Task: estimate the DFT-PBEsol result for TaMoW6 in Cmmm.
Answer: formation energy -0.05 eV per atom

Task: estimate the OFR2 result for RhPt2Zn in Cmmm.
Answer: formation energy -0.31 eV per atom

Q: What does mBEEF give for ScBi3Se6 in R3m (remark: doubtful: it includes the strain energy of another functional's geometry)?
A: The formation energy is -0.66 eV per atom.

Task: estimate the DFT (LDA) result for InAl2P2As in P3m1.
Answer: formation energy -0.42 eV per atom

Q: What does DFT-r2SCAN give for InAlAsBi in Pmmn (remark: doubtful: it includes the strain energy of another functional's geometry)?
A: The formation energy is -0.05 eV per atom.

Q: What does DFT-r2SCAN give for Be5STe4 in Imm2?
A: The formation energy is -0.57 eV per atom.

Task: estimate the MS0 result for La2Ag2O5 in C2/m (remark: doubtful: it includes the strain energy of another functional's geometry).
Answer: formation energy -2.11 eV per atom

Q: What does DFT-PBEsol give for ScSeCl in F-43m?
A: The formation energy is -1.63 eV per atom.

Task: estimate the DFT-PBEsol result for Hf3Pd in P4/mmm.
Answer: formation energy -0.37 eV per atom

Q: What does PBEsol+D3 give for Ga7P2As2Sb3 in R3m?
A: The formation energy is -0.20 eV per atom.

Q: What does LAK give for ZrV2N in P4/nmm (remark: doubtful: it includes the strain energy of another functional's geometry)?
A: The formation energy is -0.92 eV per atom.

Q: What does PET-OMAD-S+D3(BJ) (machine-learned potential) give for SnTeS4 in C2/m?
A: The formation energy is -0.33 eV per atom.

Q: What does DFT-HSE06 give for WRuIr2 in Amm2?
A: The formation energy is -0.41 eV per atom.

Task: estimate the PET-OMAD-S (machine-learned potential) result for YPt2Ag in I4/mmm.
Answer: formation energy -0.75 eV per atom

Task: estimate the DFT-PBEsol result for AgPdSn in R-3m.
Answer: formation energy -0.24 eV per atom

Task: estimate the DFT-r2SCAN result for In5AlP4Sb2 in P3m1.
Answer: formation energy -0.30 eV per atom